{"formula": "TaCo2Te3", "sg": "P2_1/m", "case": "2D sheet, 2L", "xc": "SOGGA", "E_vac − EF [eV]": 4.4}
{"formula": "La2IrPt3Si4", "sg": "P-4m2", "case": "point defect Ga_{Pt} (4-fold site), site fraction 1/12", "xc": "DFT-HSE06", "electronic density of states near the Fermi level (within about 0.4 eV) [states/eV per atom]": 0.365}
{"formula": "AgFeS2O8", "sg": "C2/m", "case": "neutral point defect O_{i}, 36-atom supercell", "xc": "DFT-PBEsol", "remark": "not the ground state", "total magnetic moment per cell [μB]": 15, "largest local spin magnetic moment μ_spin [μB]": 3.867}
{"formula": "BaAuO2", "sg": "R-3m", "xc": "SevenNet-0 (machine-learned potential)", "remark": "doubtful: it relaxed to a cell whose proportions differ from the given one's by over 8%", "elastic stiffness constant C44 [GPa]": 2.95, "polycrystalline Poisson's ratio ν (Hill average)": 0.411, "longitudinal sound speed in the polycrystalline material [km s⁻¹]": 2.785, "polycrystalline transverse sound velocity [km s⁻¹]": 1.083, "θD from the mean sound velocity [K]": 125.9}
{"formula": "Ir2Cu3Al5", "sg": "C2/m", "case": "point defect Ag_{Cu} (10-fold site), site fraction 1/12", "xc": "DFT-r2SCAN", "electronic density of states near the Fermi level (within about 0.4 eV) [states/eV per atom]": 0.302}
{"formula": "BaTiF6", "sg": "R-3m", "xc": "DFT-r2SCAN", "enthalpy of formation [eV per atom]": -4.0}
{"formula": "HP2-SiS2", "case": "point defect Ir_{Si} (site 1 of 3), site fraction 1/12", "xc": "DFT-PBEsol", "remark": "doubtful", "calculated widest DOS gap near the Fermi level EF [eV]": 0.547}
{"formula": "monoclinic LaTaO4", "case": "point defect Sn_{Ta}, site fraction 1/4", "xc": "rMS-RPBEl", "total magnetic moment per cell [μB]": 1, "largest local spin magnetic moment μ_spin [μB]": 0.161}
{"formula": "PbCd2STe2", "sg": "P3m1", "xc": "RS-DDH", "calculated widest DOS gap near the Fermi level EF [eV]": 1.668, "calculated ε(lowest unoccupied) − ε(highest occupied) [eV]": 1.668}
{"formula": "lithium niobite (LiNbO2)", "case": "point defect Na_{Nb}, site fraction 1/8", "xc": "PBEsol+SOC", "remark": "doubtful: the moment doesn't fit the electron count, so bands are partly filled on this k-mesh", "total magnetic moment per cell [μB]": 1.877, "largest local spin magnetic moment μ_spin [μB]": 0.383, "largest orbital moment magnitude on any atom [μB]": 0.007}
{"formula": "Mn6Co5Ga", "sg": "Cmmm", "case": "(010) surface, 12.0 Å film", "xc": "DFT-PBEsol", "surface energy γ [J/m^2]": 2.8}
{"formula": "CuSnBiSe3", "sg": "P21/m", "xc": "DFT-PBEsol", "atomic volume [Å³/atom]": 25}